hexagonal AlAu (space group No. 187), Al-site In, 3.7% In doping | hybrid DFT (HSE06) | density of states within about 0.4 eV of the Fermi level 0.260 states/eV per atom
orthorhombic scandium oxyfluoride (ScOF) (space group No. 70), Sc-site Mg, substitution level 1/8 | MACE-MPA-0 (machine-learned potential) | substitution energy 2.5 eV